## orthorhombic As1 H1 La1 P1 Si1 (space group No. 29)
DFT (r2SCAN) results
modulus of rigidity (G): 43 GPa
E-modulus: 106 GPa

## trigonal O1 Si3 Y1 (space group No. 164)
DFT (r2SCAN) results
modulus of rigidity (G): 68 GPa
E-modulus: 168 GPa

## monoclinic Cs1 Cu1 O1 (space group No. 14)
r2SCAN+U results
modulus of rigidity (G): 8 GPa
E-modulus: 23 GPa

## orthorhombic Ca1 Cu2 O3 (space group No. 65)
r2SCAN+U results
modulus of rigidity (G): 52 GPa
E-modulus: 137 GPa

## orthorhombic Ni1 P4 Si3 (space group No. 31)
DFT (r2SCAN) results
modulus of rigidity (G): 72 GPa
E-modulus: 178 GPa

## cubic In1 Ni2 Zn1 (space group No. 225)
DFT (PBEsol) results
modulus of rigidity (G): 32 GPa
E-modulus: 91 GPa

## tetragonal Ge1 Nb1 Zr1 (space group No. 139)
DFT (PBEsol) results
modulus of rigidity (G): 63 GPa
E-modulus: 168 GPa

## tetragonal Cu1 Hg1 In1 Te4 Zn1 (space group No. 82)
DFT (r2SCAN) results
modulus of rigidity (G): 20 GPa
E-modulus: 53 GPa